Simulation summary

According to DFT-r2SCAN, SnGe7 (P-43m) has a K/G of 1.36, a speed of sound (longitudinal) of 4.91 km s⁻¹, a sound velocity v_T (shear mode) of 3.00 km s⁻¹, a Debye-averaged speed of sound of 3.31 km s⁻¹, a Debye temp. of 340 K and a theoretical minimum κ_L of 0.72 W m-1 K-1.
At the r²SCAN+rVV10 level, In2GeSe4 (C2/m) shows a single-crystal elastic constant C46 of -5.2 GPa.
According to DFT-r2SCAN, Mn2FeNi (I-4m2) has a position of the reflectivity dip of 650 nm and a reflectance at the local minimum of the reflection spectrum of 52 %.
At the r²SCAN with spin–orbit coupling level, C14H16O5 (P-1) shows a r2SCAN band gap with spin-orbit coupling of 3.25 eV.